First-principles data

compound & symmetry & system & theory & remark & result \\
\hline
chlorinated rutile TiO2(110), with 2.6 terminal Cl and 2.6 bridging Cl per nm² & - & O atom (bonded to C, and to Ti of the surface) of intact adsorbed HCOOH, coverage 0.87 per nm² & r2SCAN ΔSCF on r2SCAN+rVV10 geometries & its lab check passed, but had no case like this & O 1s core ionization energy (relative to the vacuum level of the surface with no adsorbate, calibrated using one experimental peak) 538.78 eV; E$_{B}$(O 1s) − E$_{B}$(substrate O 1s) 2.20 eV; initial-state component of the O 1s binding energy shift with respect to the substrate line 0.62 eV; O 1s XPS shift due to final-state effects, measured from the substrate's own peak 1.58 eV \\
polar Pca2₁ HfO$_{2}$ with cation-site fractions of 3.12% Sc and 3.12% V & - & stress-free, one quasi-random Hf30ScVO64 cell, uniform polarization reversal with the polar and spacer layers swapping roles & r2SCAN & the same calculation in r2SCAN+rVV10 missed its lab check; another path to the same state is lower; real films switch at far lower fields & homogeneous-switching coercive field from the path's steepest slope, forward 15.0 MV/cm; intrinsic coercive field for backward switching, from the steepest slope of the energy path 15.3 MV/cm \\
TaC & Fm$\bar{3}$m, cubic & copper atoms randomly occupying tantalum lattice sites, 2.9 per 100 lattice sites, or 6% of the Ta sites & PBEsol & - & crystal density 14.1 g/cm³; (V − V$_{perfect}$)/V$_{perfect}$ at equal number of lattice sites (uncertainty ≥ 0.5 pp) -0.2 % \\
4H-SiC & - & Mo dopant on a Si site, 4H polytype, charge -1, spin 3/2, on the quasi-cubic site of Si, about Cs symmetry, nucleus: Si with 4 C at 1.85 to 1.89 Å, 3.11 Å from the atom with the most spin, mean of 2 alike & HSE06 & - & spin-up minus spin-down electron count in the atom's Voronoi cell 0.031 electrons; N$_{s}$↑ − N$_{s}$↓ in the atom's PAW sphere 0.009 electrons; integrated p spin density inside the atomic PAW sphere 0.011 electrons; N$_{d}$↑ − N$_{d}$↓ in the atom's PAW sphere 0.001 electrons \\
one adsorbed Pt atom on an Pd(100) substrate & - & - & PBEsol & - & nearest-neighbor Pd distance at the saddle point of the minimum-barrier hop 2.44 angstrom; saddle-point height over the outermost atom of the clean surface, lowest-energy hopping path 1.81 angstrom; Bader charge at the saddle point of the lowest-barrier hop -0.17 e; size of the adatom's Hirshfeld spin moment at the activated state of the easiest hop 0.00 Bohr magnetons \\
atomic hydrogen adsorbed on rhodium (211) with hydrogen preadsorbed at 10.1 atoms/nm² & - & 1.78 nm² cell & rev-vdW-DF2 & - & nearest surface Rh distance from adsorbate H 1.76 angstrom \\
diffusion of Hf along the Ru(0001)–TiN(111) coincidence boundary, TiN being Ti-terminated & - & matched at 16:13 surface cells, rotated by 13.9°, TiN strained by 0.3% and 0.3% & RPBE & the same calculation in r2SCAN missed its lab check; an idealized interface & activation energy for diffusion along [2$\bar{1}$$\bar{1}$0] (including any defect formation energy) 3.71 eV; activation energy for diffusion along [01$\bar{1}$0] (including any defect formation energy) 3.71 eV; minimum activation energy over directions, referenced to bulk diffusion -0.80 eV; activation energy of the triple product sδD_gb minus that of bulk diffusion (easiest direction) -1.06 eV \\
(001)-oriented silicon strained −3.0% in plane, with its 2×1 surface capped by hydrogen & - & neutral S atom on Si's site, 2.22 nm² cell & r2SCAN+rVV10 & this method missed its lab check; a carrier lies partly on the slab's underside; includes a rearrangement of the surface & segregation energy from the ninth atomic layer to the top atomic layer (negative if favourable) -0.57 eV; surface segregation energy from the 9th to the 2nd atomic layer, negative if favored -0.38 eV; E$_{seg}$ (9th → 3rd atomic layer, beneath a dimer row), negative when favorable -0.52 eV \\
Si–N bond cleavage in Si(NH$_{2}$)$_{3}$-NH$_{2}$ (silicon nitride cluster model) via acid hydrolysis with aqueous H$_{3}$O⁺ & - & 6 further explicit waters, etchant at 1 mol/L, associative path & ωB97M-V/C-PCM//B3LYP-D4 & this method missed its lab check; ωB97M-V's Si-N barriers are far below those from measured etch rates & ΔG‡ at 25 °C (maximum rise in G from the reactants or any prior on- or off-path minimum) 30.6 kJ/mol; log₁₀(k$_{TST}$/s⁻¹) per bond (25 °C, [etchant] = 1 M) 7.4 \\
Ag in place of one Ti atom 4.2 Å below the TiN(100) surface & - & - & r2SCAN+rVV10 on rescaled rev-vdW-DF2 geometries & the same calculation in rev-vdW-DF2 missed its lab check on pure metals & reaction energy ΔE for host + Ag(s) → Ag-substituted host + Ti(s) 6.80 eV \\
CH$_{3}$ adsorbed on the Ir(211) surface precovered with 1.8 × 10^14 CH$_{2}$CHCH$_{2}$/cm² & - & 1.09 nm² cell & rev-vdW-DF2 & - & nearest surface Ir distance from adsorbate C 2.10 angstrom; nearest surface Ir distance from adsorbate H 1.90 angstrom; longest carbon-hydrogen bond length in the adsorbate 1.18 angstrom \\
gaseous CoCp(CO)(thf) & - & name: carbonyl(cyclopentadienyl)(tetrahydrofuran)cobalt & ωB97X-D3(BJ) & a ground state's spin is unsure & ZPVE 5.745 eV \\
C-type La$_{2}$O$_{3}$ & - & B dopant on an O site & DD-RSH-CAM & an unsure finite-size correction & 300 K emission peak width (FWHM) for capture of a VBM hole by the +4 charge state 0.53 eV \\
α-cristobalite SiO2(101) with 4.9 single silanols per nm² & - & reaction O-Zr(NMe2)(OH)2* + H2O → O-Zr(OH)3* + HNMe2 (co-reactant's ligand exchange; following O-H* + Zr(NMe2)4 → O-Zr(NMe2)3* + HNMe2 and then O-Zr(NMe2)3* + H2O → O-Zr(NMe2)2(OH)* + HNMe2 and then O-Zr(NMe2)2(OH)* + H2O → O-Zr(NMe2)(OH)2* + HNMe2; the grafted Zr is bonded to one O and one OH of the surface), 1.63 nm² cell & r2SCAN+rVV10 & - & vacuum-referenced highest occupied level of the reacted slab once any volatile product has desorbed -7.68 eV; vacuum-referenced LUMO level of the slab after the step and desorption of any gaseous product -1.28 eV; outward dipole moment change Δμ per cell after the reaction step, relative to the surface before it, excluding any gas-phase product -0.08 e Å \\
extra Au atom in amorphous fluorosilicate glass (SiOF) with 7% F & - & charge 0, mean over cells & r2SCAN & the glass is a bond-switching model & Bader charge of gold (Au) at the beginning of the diffusion hop 0.03 e; total spin moment at the initial state (IS) of the hop 1 Bohr magnetons; minimum Au–neighbour separation at the beginning of the migration path 3.09 angstrom; strain energy of the amorphous host at the initial state of the hop 0.02 eV \\
H at an interstitial site in amorphous In-W-Zn oxide (In:W:Zn = 3:1:2 at. ratio) & - & - & HSE06 (relaxed in HSE06) & a learned potential made the glass; not checked against measurements; in r2SCAN it would probably ionise first at some sites & standard deviation of the minimum single-jump activation energy across sites (H hopping among metals, charge -1) 0.34 eV \\